DFT results

Within HSE06 + spin-orbit coupling, conduction electrons in monoclinic SrCuTaS4 in P21/m, no. 11 is found to have a maximum power factor per unit relaxation time (PF/τ) at 300 K of 14 ×10¹⁰ W/(m K² s), a maximum power factor per unit relaxation time (PF/τ) at 600 K of 21 ×10¹⁰ W/(m K² s) and a maximum power factor per unit relaxation time (PF/τ) at 900 K of 22 ×10¹⁰ W/(m K² s).

Electrons in zinc-blende GeSi in F-43m was studied in r²SCAN + spin-orbit coupling (remark: The undoped crystal's own electrons and holes change the coefficient by 10 μV/K or more up to 10¹⁹ per cm³ at 900 K, and the second set's often at heavier doping and lower temperature too. Those values hang on the gap, and on giving electrons and holes the same relaxation time. r2SCAN usually makes a gap too narrow. HSE06 gives these bands a gap of 1.04 eV), where its maximum power factor per unit relaxation time (PF/τ) at 300 K equals 18 ×10¹⁰ W/(m K² s), its maximum power factor per unit relaxation time (PF/τ) at 600 K equals 45 ×10¹⁰ W/(m K² s) and its maximum power factor per unit relaxation time (PF/τ) at 900 K equals 100 ×10¹⁰ W/(m K² s).

P-type transport in monoclinic BaHf(AsO4)2 in C2/m, no. 12 was studied in r²SCAN + spin-orbit coupling, where its maximum power factor per unit relaxation time (PF/τ) at 300 K equals 15 ×10¹⁰ W/(m K² s), its maximum power factor per unit relaxation time (PF/τ) at 600 K equals 25 ×10¹⁰ W/(m K² s) and its maximum power factor per unit relaxation time (PF/τ) at 900 K equals 29 ×10¹⁰ W/(m K² s).

P-type transport in tetragonal SrSiP2 in I-42d, no. 122 was studied in HSE06 + spin-orbit coupling, where its maximum power factor per unit relaxation time (PF/τ) at 300 K equals 2.8 ×10¹⁰ W/(m K² s), its maximum power factor per unit relaxation time (PF/τ) at 600 K equals 7.5 ×10¹⁰ W/(m K² s) and its maximum power factor per unit relaxation time (PF/τ) at 900 K equals 15 ×10¹⁰ W/(m K² s).

P-type transport in orthorhombic Cu3TaSe2S2 in Cmm2, no. 35 was studied in r²SCAN + spin-orbit coupling, where its peak thermoelectric power factor per relaxation time at 300 K for a thermopower magnitude of 100 μV/K or more equals 14 ×10¹⁰ W/(m K² s).

Electrons in Sb4Se3 in R-3m was studied in HSE06 + spin-orbit coupling, where its maximum power factor per unit relaxation time (PF/τ) at 300 K equals 18 ×10¹⁰ W/(m K² s), its maximum power factor per unit relaxation time (PF/τ) at 600 K equals 46 ×10¹⁰ W/(m K² s) and its maximum power factor per unit relaxation time (PF/τ) at 900 K equals 63 ×10¹⁰ W/(m K² s).

Within HSE06 + spin-orbit coupling, conduction electrons in orthorhombic La2AgGaS5 in Cmc21, no. 36 is found to have a maximum power factor per unit relaxation time (PF/τ) at 300 K of 11 ×10¹⁰ W/(m K² s), a maximum power factor per unit relaxation time (PF/τ) at 600 K of 18 ×10¹⁰ W/(m K² s) and a maximum power factor per unit relaxation time (PF/τ) at 900 K of 26 ×10¹⁰ W/(m K² s).

Within r²SCAN + spin-orbit coupling, p-type transport in perovskite holmium scandium oxide is found to have a peak thermoelectric power factor per relaxation time at 300 K for a thermopower magnitude of 100 μV/K or more of 7.8 ×10¹⁰ W/(m K² s).

Within r²SCAN + spin-orbit coupling, electrons in BaSrGe in Pnma (remark: The undoped crystal's own electrons and holes change the coefficient by 10 μV/K or more up to 10¹⁸ per cm³ at 300 K, up to 10¹⁹ at 600 K and up to 10¹⁹ at 900 K, and the second set's often at heavier doping and lower temperature too. Those values hang on the gap, and on giving electrons and holes the same relaxation time. r2SCAN usually makes a gap too narrow. HSE06 gives these bands a gap of 0.36 eV) is found to have a peak thermoelectric power factor per relaxation time at 600 K for a thermopower magnitude of 100 μV/K or more of 5.9 ×10¹⁰ W/(m K² s) and a peak thermoelectric power factor per relaxation time at 900 K for a thermopower magnitude of 100 μV/K or more of 12 ×10¹⁰ W/(m K² s).

P-type transport in rhombohedral Ba2Sr(AsO4)2 in R-3m, no. 166 was studied in r²SCAN + spin-orbit coupling, where its maximum power factor per unit relaxation time (PF/τ) at 300 K equals 13 ×10¹⁰ W/(m K² s), its maximum power factor per unit relaxation time (PF/τ) at 600 K equals 19 ×10¹⁰ W/(m K² s) and its maximum power factor per unit relaxation time (PF/τ) at 900 K equals 19 ×10¹⁰ W/(m K² s).

Within HSE06 + spin-orbit coupling, p-type transport in rhombohedral K4BeP2 in R-3m, no. 166 is found to have a maximum power factor per unit relaxation time (PF/τ) at 300 K of 19 ×10¹⁰ W/(m K² s), a maximum power factor per unit relaxation time (PF/τ) at 600 K of 21 ×10¹⁰ W/(m K² s) and a maximum power factor per unit relaxation time (PF/τ) at 900 K of 21 ×10¹⁰ W/(m K² s).

Within HSE06 + spin-orbit coupling, conduction electrons in tetragonal CaSn4Te5 in I4/mmm, no. 139 is found to have a maximum power factor per unit relaxation time (PF/τ) at 300 K of 13 ×10¹⁰ W/(m K² s), a maximum power factor per unit relaxation time (PF/τ) at 600 K of 53 ×10¹⁰ W/(m K² s) and a maximum power factor per unit relaxation time (PF/τ) at 900 K of 120 ×10¹⁰ W/(m K² s).